DFT results

[r2SCAN meta-GGA] amorphous InGaZnO4 of low density (5.53 g/cm³), O atom (bonded to 2 Ga; 3.48 Å from the defect) at interstitial H (charge -1; as H on metal; nearest metals Zn at 1.6 Å, Zn at 1.7 Å, In at 3.2 Å, In at 3.4 Å and Zn at 3.4 Å) (remark: not checked against measurements; a learned potential made the glass; usually not the lowest form at this charge; without the cell's charged background, about 0.2 eV higher per unit of positive charge; with the core hole its sign may differ): initial-state O 1s core-level shift (CLS) from the mean O binding energy in the defect-free film = -0.76 eV, O 1s binding energy shift in the initial-state approximation, relative to the same atom without the defect = -0.02 eV